Calculated properties

Cs2Na(CO3)2 (R-3m); DFT-r2SCAN; lightness in the CIE L*a*b* color space 20; colour parameter a* 10; b* value -9; C* 13
Hf3Ni2AuZn3 (P-62m); DFT-r2SCAN; lightness in the CIE L*a*b* color space 81; colour parameter a* -4; b* value 2; C* 4
La-Cu-Zn compound LaCu2Zn (Pnma); DFT-r2SCAN; lightness in the CIE L*a*b* color space 82; colour parameter a* -1; b* value 4; C* 4
CaLa3N4 (calcium lanthanum nitride) (Pm-3m); DFT-r2SCAN; lightness in the CIE L*a*b* color space 49; colour parameter a* 3; b* value 3; C* 4
Sr-Au compound SrAu (P21/m); DFT-r2SCAN; lightness in the CIE L*a*b* color space 76; colour parameter a* 8; b* value 22; C* 23
HfZr3N4 (R-3m); DFT-r2SCAN; lightness in the CIE L*a*b* color space 97; colour parameter a* -2; b* value 7; C* 7
Sr-Ca-Pd-Au compound SrCaPdAu (Amm2); DFT-r2SCAN; lightness in the CIE L*a*b* color space 78; colour parameter a* 2; b* value 6; C* 6
Ba-Ag-In compound Ba3Ag3In (Cmcm); DFT-r2SCAN; lightness in the CIE L*a*b* color space 83; colour parameter a* -3; b* value 9; C* 10
Zr2AuGa (P4/mmm); DFT-r2SCAN; lightness in the CIE L*a*b* color space 78; colour parameter a* -1; b* value 7; C* 7
NiAl2Si (nickel aluminum silicide) (Pnma); DFT-r2SCAN; lightness in the CIE L*a*b* color space 83; colour parameter a* -1; b* value 3; C* 3
Sr-Rh-Ag compound Sr5Rh2Ag (I4/mcm); DFT-r2SCAN; lightness in the CIE L*a*b* color space 77; colour parameter a* -1; b* value 2; C* 3
Zr-Ta-Tc compound ZrTa2Tc3 (P4/mmm); DFT-r2SCAN; lightness in the CIE L*a*b* color space 81; colour parameter a* -4; b* value 0.00; C* 4
La2Pt3GaGe4 (P-4m2); DFT-r2SCAN; lightness in the CIE L*a*b* color space 76; colour parameter a* 2; b* value 2; C* 3
Y3MgAgAu2Cd2 (Amm2); DFT-r2SCAN; lightness in the CIE L*a*b* color space 82; colour parameter a* -2; b* value 5; C* 5
Ni8ZnSi2 (nickel zinc silicide) (Immm); DFT-r2SCAN; lightness in the CIE L*a*b* color space 83; colour parameter a* 0.00; b* value 8; C* 8
La6Cu5Au (Immm); DFT-r2SCAN; lightness in the CIE L*a*b* color space 78; colour parameter a* -6; b* value 4; C* 7
Ag2SnAsTe4 (P2/m); r2SCAN+rVV10; lightness in the CIE L*a*b* color space 85; colour parameter a* 2; b* value 0.00; C* 2
BiSc4Te3 (bismuth scandium telluride) (Cmmm); r2SCAN+rVV10; lightness in the CIE L*a*b* color space 60; colour parameter a* 2; b* value -7; C* 7
ZrCoIn (P-62m); DFT-r2SCAN; lightness in the CIE L*a*b* color space 79; colour parameter a* -1; b* value 1; C* 2
Mg-Ir-Zn compound Mg6IrZn5 (P2/m); DFT-r2SCAN; lightness in the CIE L*a*b* color space 90; colour parameter a* 1; b* value 2; C* 2
Ta3Nb4Mo2 (C2/m); DFT-r2SCAN; lightness in the CIE L*a*b* color space 79; colour parameter a* 1; b* value 0.00; C* 1
Ba-Pt compound BaPt5 (P6/mmm); DFT-r2SCAN; lightness in the CIE L*a*b* color space 83; colour parameter a* -1; b* value -1; C* 1
Y-Mg-In compound YMg11In (C2/m); DFT-r2SCAN; lightness in the CIE L*a*b* color space 91; colour parameter a* 0.00; b* value -1; C* 1
TaRuRhIn (F-43m); DFT-r2SCAN; lightness in the CIE L*a*b* color space 76; colour parameter a* 4; b* value -5; C* 6